- Ba2AgZn2Al (Ibam): DFT-r2SCAN imaginary part of the interband dielectric function at 0.5 eV 57, imaginary part of the interband dielectric function at 0.75 eV 43, imaginary part of the interband dielectric function at 1 eV 31, imaginary part of the interband dielectric function at 1.25 eV 27, imaginary part of the interband dielectric function at 1.5 eV 22, imaginary part of the interband dielectric function at 2 eV 16
- CsEuAt3 (Cmcm): r2SCAN+rVV10 formation energy from the elements -1.61 eV atom⁻¹
- Tl2WOCl5 (I4mm): r2SCAN+U+rVV10 average Bader volume of Tl 29.6 Å³, average Bader volume of W 11.5 Å³, average Bader volume of O 18.2 Å³, average Bader volume of Cl 27.1 Å³
- Sc4Pd3Pt (R-3m): DFT-r2SCAN imaginary part of the interband dielectric function at 0.5 eV 30, imaginary part of the interband dielectric function at 0.75 eV 15, imaginary part of the interband dielectric function at 1 eV 13, imaginary part of the interband dielectric function at 1.25 eV 10, imaginary part of the interband dielectric function at 1.5 eV 7.8, imaginary part of the interband dielectric function at 2 eV 5.1
- K2PbNiF6 (Pmmn): r2SCAN+U closest Ni–F contact distance 1.99 angstrom, closest Pb–F contact distance 2.40 angstrom, closest K–F contact distance 2.65 angstrom
- MnSn2Se3 (Pnma): DFT-HSE06 computed electronic band gap 0.82 eV
- CdBi2 (C2/m): r2SCAN+rVV10 EFG Vzz (Cd) -2.42 ×10²¹ V/m², asymmetry parameter of the electric field gradient at Cd 0.35
- MnSnGeO5 (C2/c): r2SCAN+U average Bader volume of Mn 11.6 Å³, average Bader volume of Sn 9.7 Å³, average Bader volume of Ge 7.8 Å³, average Bader volume of O 13.8 Å³